{"formula": "free-standing (001) slab of tetragonal (P42/nmc) Hf₀.₅Zr₀.₅O₂ with 7 cation layers", "case": "indexed on a 3.6 × 3.6 × 5.2 Å cell, Hf and Zr in alternate planes, bare", "xc": "one-shot HSE06 on r2SCAN+rVV10 orbitals and geometries", "remark": "not checked against measurements; the k-mesh can miss a band edge", "average bulk-based EA of the two surfaces [eV]": 2.92}
{"formula": "a free-standing (100) film of 6 cation layers cut from antipolar orthorhombic (Pbca) HfO2", "case": "indexed on a 10.0 × 5.2 × 5.0 Å cell, with 2 HF taken up on each face per 26 Å² cell", "xc": "HSE06 on r2SCAN+rVV10 geometries", "remark": "not checked against measurements; sensitive to the arrangement of H; the k-mesh can miss a band edge", "average bulk-based EA of the two surfaces [eV]": 2.87}
{"formula": "free-standing (110) slab of tetragonal (P42/nmc) ZrO₂ with 6 cation layers", "case": "indexed on a 3.6 × 3.6 × 5.2 Å cell, with 2 NH3 taken up on each face per 26 Å² cell", "xc": "one-shot HSE06 on r2SCAN+rVV10 orbitals and geometries", "remark": "not checked against measurements; it may have no barrier to the lower form; sensitive to the arrangement of H; only metastable; the k-mesh can miss a band edge", "average bulk-based EA of the two surfaces [eV]": 0.41}
{"formula": "isolated slab of 6 cation layers cleaved from bulk brookite TiO₂ parallel to (100)", "case": "indexed on a 9.2 × 5.4 × 5.1 Å cell, with 1 NH3 taken up on each face per 28 Å² cell", "xc": "one-shot HSE06 on r2SCAN+rVV10 orbitals and geometries", "remark": "not checked against measurements; sensitive to the arrangement of H; one-shot gaps come out too wide in this compound; the k-mesh can miss a band edge", "mean electron affinity of the two faces [eV]": 2.63, "calculated band-gap energy (counting any surface states) [eV]": 4.2}
{"formula": "(001)-cut slab of alpha-PbO₂-type GeO₂ (Pbcn) with 10 cationic layers and vacuum on both sides", "case": "indexed on a 4.3 × 5.3 × 4.8 Å cell, bare", "xc": "one-shot HSE06 on r2SCAN+rVV10 orbitals and geometries", "remark": "not checked against measurements; the k-mesh can miss a band edge", "average bulk-based EA of the two surfaces [eV]": 5.02}